formula & case & functional & remark & result \\
\hline
α-cristobalite SiO2(101) with 4.9 NH2 per nm² & band of the rock of CH3 bonded to C (mixed with the rock of CH2 bonded to C and N; the 4th highest in wavenumber of 4 such; 2 modes per cell) at the reacting site after the step N-H* + Hf(NEtMe)4 → N-Hf(NEtMe)3* + HNEtMe, 1.6 nm² cell & r2SCAN+rVV10 & such values missed their lab check in r2SCAN+rVV10; one of several forms of this termination; the product may have lower forms & ω$_{harm}$ (intensity-weighted mean) 793 1/cm; harmonic wavenumber after deuteration (H → D) 585 1/cm \\
clean Si(001)-2×1 & gain peak (mostly the Si-H stretch of SiH bonded to Ge and two Si) in the infrared difference spectrum (after less before, reacting groups only, field normal to the surface, 20 cm-1 line width) of the step SiH2Cl2(g) → SiHCl2* + H* (at the two atoms of one dimer (bare Si and bare Ge)), 2.4 nm² cell & r2SCAN+rVV10 & the product may have lower forms & harmonic frequency 2165 1/cm \\